Q: What does r2SCAN+DMFT at 600 K with a fixed double counting give for FeBi2 (#140)?
A: The magnetic ions' share of the states at the poorer edge of the gap by DMFT, taken as 0 if there is no gap or a wide band sets it is 0.00 %.

Task: estimate the BEEF-vdW result for MoFeP (#62).
Answer: volume 12.2 Å³/atom

Q: What does r2SCAN+rVV10 give for 2H-niobium disulfide?
A: The volume is 19.6 Å³/atom.

Q: What does r2SCAN+U give for BaMnF5 (#19)?
A: The shear modulus is 22 GPa and the Young's modulus is 57 GPa.

Q: What does r2SCAN+DMFT at 600 K with J = 0.45 eV and a fixed double counting, paramagnetic give for Ti3V2Mn3 (R3m) (j: 0.45, double counting: fixed, bands: r2scan, kelvin: 600)?
A: The paramagnet's gap by DMFT is 0.0 eV, the mass enhancement by DMFT is 1.49, the electronic heat capacity coefficient γ by DMFT, per formula unit is 49.9 mJ/(mol K²), the paramagnet's largest lasting local moment along one axis by DMFT is 0.88 μB and the largest instantaneous local moment along one axis by DMFT is 1.96 μB.

Q: What does r2SCAN+rVV10 give for NaLiZnTe2 (#156)?
A: The density is 4.53 g/cm³, the energy above competing phases is 17 meV/atom and the cohesive energy is 2.79 eV/atom.

Task: estimate the r2SCAN+rVV10 result for In2SnS (I-42d).
Answer: shear modulus 17 GPa and Young's modulus 46 GPa

Q: What does r2SCAN give for Ho3Fe4Ge4 (#71) (remark: 4f moments left out)?
A: The magnetic moment is 0.00 μB/atom.